DFT results

Task: estimate the HSE06+SOC result for free carriers (electrons) in Cu2HgSiSe2S2 (C2).
Answer: absolute Seebeck coefficient S(T = 900 K) at doping level N = 1e+18 cm⁻³ -427 μV/K, absolute Seebeck coefficient S(T = 900 K) at doping level N = 1e+19 cm⁻³ -240 μV/K and absolute Seebeck coefficient S(T = 900 K) at doping level N = 1e+20 cm⁻³ -120 μV/K